First-principles data

1T-HfS$_2$ by PBE+D3(BJ) → lowest optical phonon at the zone centre (negative if imaginary) 152.0 cm⁻¹
InNbC2 (P63mc) by GGA-PBEsol → lowest optical phonon at the zone centre (negative if imaginary) 57.16 cm⁻¹
RuNi (P4/mmm), +1.5% [001]/[100] shear strain by DFT-LDA → lowest optical phonon at the zone centre (negative if imaginary) 184.1 cm⁻¹
EuZnTe$_2$ (R$\bar{3}$m) by MACE-MPA-0 (machine-learned potential) → lowest optical phonon at the zone centre (negative if imaginary) -33.79 cm⁻¹
rock-salt HfC (Fm-3m), +3% biaxial strain in the (110) plane, other dimensions held by GGA-PBE → lowest optical phonon at the zone centre (negative if imaginary) 351.6 cm⁻¹
Ge$_3$C (P3m1) by GFN1-xTB (tight binding) → lowest optical phonon at the zone centre (negative if imaginary) 60.97 cm⁻¹
V4HCl (P-1) by PET-OMat-S (machine-learned potential) → lowest optical phonon at the zone centre (negative if imaginary) -445.4 cm⁻¹
PbBi$_2$Te$_4$, freestanding sheet by MACE-MPA-0 (machine-learned potential) → lowest optical phonon at the zone centre (negative if imaginary) 24.93 cm⁻¹
t-Te, (0001) in-plane biaxial strain of -2.4% by PBE+D3(BJ) → lowest optical phonon at the zone centre (negative if imaginary) 80.48 cm⁻¹
AuScPb$_2$ (Fm$\bar{3}$m) by DFT-LDA → lowest optical phonon at the zone centre (negative if imaginary) 52.96 cm⁻¹
ZrTaSiGe (Pmm2) by PET-OMat-S (machine-learned potential) → lowest optical phonon at the zone centre (negative if imaginary) 54.94 cm⁻¹
TaZrSi$_2$ (Pmc2$_1$) by MACE-MPA-0 (machine-learned potential) → lowest optical phonon at the zone centre (negative if imaginary) 85.60 cm⁻¹
6H-ZnS by GGA-PBE → lowest optical phonon at the zone centre (negative if imaginary) 41.97 cm⁻¹, mean electronic relative permittivity 5.927, long-wavelength refractive index (mean over directions) 2.435, birefringence (extraordinary less ordinary index) 0.008; vs experiment: ZnS (cubic, F-43m): refractive index = 2.4 (at 632 nm, 298 K); ZnS (phase not stated): electronic permittivity = 5.13 (square of refractive index); ZnS (wurtzite, P63mc): size of the birefringence = 0.004 (single crystal, at 1400 nm)
2H-LiNbS$_2$, -3.6% [11$\bar{2}$0] uniaxial strain by GGA-PBEsol → lowest optical phonon at the zone centre (negative if imaginary) 61.09 cm⁻¹
HfSiO$_4$ (Cmmm), +3% [010]/[100] shear strain by GGA-PBEsol → lowest optical phonon at the zone centre (negative if imaginary) 145.4 cm⁻¹, mean electronic relative permittivity 4.324; vs experiment: unstrained HfSiO4 (phase not stated): electronic permittivity = 3.8
In3SbP2 (I-4m2), -1.5% biaxial strain in the (110) plane, other dimensions held by PET-OMat-S (machine-learned potential) → lowest optical phonon at the zone centre (negative if imaginary) 40.90 cm⁻¹
BaSrMn$_2$O$_6$ (Fm$\bar{3}$m) by PET-OMat-S (machine-learned potential) (remark: not the ground state) → lowest optical phonon at the zone centre (negative if imaginary) 32.20 cm⁻¹
fluorite-type CoSi$_2$ (Fm$\bar{3}$m), (001) in-plane biaxial strain of -4.5% by GGA-PBEsol → lowest optical phonon at the zone centre (negative if imaginary) 307.6 cm⁻¹
Mo$_3$S$_4$Se$_2$, freestanding sheet by GFN1-xTB (tight binding) → lowest optical phonon at the zone centre (negative if imaginary) 88.08 cm⁻¹
B2 RuAl, +1.2% [110] uniaxial strain by PET-MAD-S 1.6 (machine-learned potential) → lowest optical phonon at the zone centre (negative if imaginary) 308.4 cm⁻¹
WMo (Cmmm), (100) in-plane biaxial strain of +1% by PET-OMat-S (machine-learned potential) → lowest optical phonon at the zone centre (negative if imaginary) 135.4 cm⁻¹
fluorite ZrO$_2$ by r²SCAN → lowest optical phonon at the zone centre (negative if imaginary) 243.1 cm⁻¹, mean electronic relative permittivity 5.322, long-wavelength refractive index (mean over directions) 2.307, birefringence (extraordinary less ordinary index) 0.000; vs experiment: electronic permittivity = 4.8 (cubic), refractive index = 2.16 (cubic); ZrO2 (phase not stated): size of the birefringence = 0.07
Bi$_5$Sb$_3$Se$_{12}$ (Pm) by MACE-MPA-0+D3(BJ) (machine-learned potential) → lowest optical phonon at the zone centre (negative if imaginary) 14.64 cm⁻¹
L12 Pt$_3$Sn, (110) in-plane biaxial strain of -2.25% by PW91 → lowest optical phonon at the zone centre (negative if imaginary) 65.70 cm⁻¹